At the r2SCAN shifted to the HSE06 gap level, YAg$_{3}$Se$_{3}$ (R$\bar{3}$, rhombohedral) shows a refractive index at long wavelengths of 2.79, an electronic permittivity of 7.78, a refractive index at 589 nm of 3.14, a birefringence at long wavelengths of 0.162, a birefringence at 589 nm of 0.355 and an onset of direct absorption at 1 per μm of 1.71 eV.